Computed values

Ge2SiN4 [Pm, #6], point defect C_N (site 4 of 8), 1-in-16 replacement | GGA-PBEsol | substitutional energy: 3.48 eV
Heusler ScCu2In [Fm-3m], Pt substituting for Cu, 1 in 16 | GGA-PBE (remark: doubtful: it includes the strain energy of another functional's geometry) | substitutional energy: -1.16 eV
Mg4P2Se [P4/mmm, #123], point defect Te_Se, 1-in-4 replacement | r2SCAN meta-GGA | substitutional energy: 1.53 eV
In2GaSb2As [Cm, #8], point defect Al_Ga, 1-in-6 replacement | PET-MAD-S 1.6 (machine-learned potential) | substitutional energy: -0.14 eV
Pb2ZnO3 [P4mm], Ag substituting for Zn (site 1 of 2), 1 in 4 | rev-vdW-DF2 | substitutional energy: 2.07 eV
TiC [P63/mmc, #194], point defect N_C, 1-in-16 replacement | PET-OMat-S (machine-learned potential) | substitutional energy: -2.58 eV
MgZnSnGeO6 [R3, #146], point defect Cd_Zn, 1-in-4 replacement | AM05 (remark: doubtful: it includes the strain energy of another functional's geometry) | substitutional energy: 0.86 eV
Al4TeSeS2 [P3m1], Ge substituting for Al (site 3 of 4), 1 in 16 | PBEsol+D3(BJ) (remark: doubtful: it includes the strain energy of another functional's geometry) | substitutional energy: 0.75 eV
Ba3SrNb2O9 [P-3m1], Ca substituting for Ba (12-fold site), 1 in 6 | WC (remark: doubtful: it includes the strain energy of another functional's geometry) | substitutional energy: 0.94 eV
Sn2PtSe6 [P-3m1, #164], point defect Hf_Sn, 1-in-8 replacement | PBE+D3(BJ) (remark: doubtful) | substitutional energy: -2.52 eV
NaSnP [Cmc21, #36], point defect Ge_P, 1 in every 8, with +1% equibiaxial strain parallel to (10-10) in the ordered crystal's frame | MACE-MPA-0 (machine-learned potential) | substitutional energy: 0.74 eV
KTiPBr2 [P-6m2, #187], point defect Sn_P, 1-in-7 replacement | GGA-PBEsol | substitutional energy: 0.63 eV
Ti4N4SO [Cm, #8], point defect Si_N (site 1 of 2), 1-in-12 replacement | GGA-PBE | substitutional energy: 1.88 eV
Y5Ir3 [P4/ncc, #130], point defect La_Y (10-fold site), 1-in-20 replacement | PET-MAD-S 1.6 (machine-learned potential) | substitutional energy: 0.38 eV
SrAl2Si2 [P-3m1, #164], point defect In_Si, 1-in-12 replacement | GGA-PBE | substitutional energy: 1.10 eV
Zr2Rh [I4/mcm], Pd substituting for Rh, 1 in 8 | GGA-PBEsol | substitutional energy: 0.22 eV
MgCdS2 [R-3m, #166], point defect Al_Cd, 1-in-7 replacement | SevenNet-0 (machine-learned potential) | substitutional energy: -0.70 eV
WMoS3Te [P3m1], Bi substituting for Te, 1 in 4 | PBE+D3(BJ) | substitutional energy: 1.19 eV
AlGa3As4 [Pm-3m, #221], point defect Hg_Al, 1-in-4 replacement | GGA-PBEsol | substitutional energy: 1.03 eV
Ta2Si [I4/mcm], Nb substituting for Ta, 1 in 16 | GGA-PBE | substitutional energy: -0.07 eV
K2TiWO6 [Amm2, #38], point defect N_O (next to 1 W), 1-in-18 replacement | GGA-PBEsol | substitutional energy: 4.13 eV
TaMoSe3Te [P3m1], N substituting for Se (site 1 of 3), 1 in 12 | r²SCAN+rVV10 (remark: doubtful: it includes the strain energy of another functional's geometry) | substitutional energy: -0.09 eV
Au2In3Sb [R3m, #160], point defect Ag_Au (next to 5 In and 3 Sb), 1-in-8 replacement | MACE-MPA-0 (machine-learned potential) | substitutional energy: 0.47 eV
Al2GaN3 [I4/mmm, #139], point defect C_N (next to 2 Al and 4 Ga), 1-in-15 replacement | RPBE (remark: doubtful: it includes the strain energy of another functional's geometry) | substitutional energy: 3.11 eV
ZrOsP [P31m], Se substituting for P (next to 6 Os and 3 Zr), 1 in 9 | GGA-PBEsol | substitutional energy: 1.84 eV
MoRe3S4Te4 [R3m, #160], point defect P_S (next to 3 Re), 1-in-8 replacement | r2SCAN meta-GGA | substitutional energy: 0.83 eV
Mn3Sn [P63/mmc, #194], point defect Pb_Sn, 1-in-6 replacement | GGA-PBE (remark: doubtful: it includes the strain energy of another functional's geometry) | substitutional energy: 1.24 eV
Bi2Se [P-3m1, #164], point defect Te_Se (6-fold site), 1-in-12 replacement | PET-OMat-S (machine-learned potential) | substitutional energy: 0.22 eV
MgCdTe2 [P-4m2, #115], point defect Se_Te, 1-in-16 replacement | PET-OMat-S (machine-learned potential) | substitutional energy: -0.45 eV
Sb2Se2Te, Br substituting for Te in a sheet, 1 in 7 | PET-OMat-S (machine-learned potential) | substitutional energy: -0.87 eV
zinc blende AlP, point defect S_P, 1-in-27 replacement | PET-OMAD-S+D3(BJ) (machine-learned potential) | substitutional energy: -1.13 eV
MoReS2Te2 [Imm2, #44], point defect Bi_Re, 1-in-4 replacement | r2SCAN meta-GGA | substitutional energy: 2.22 eV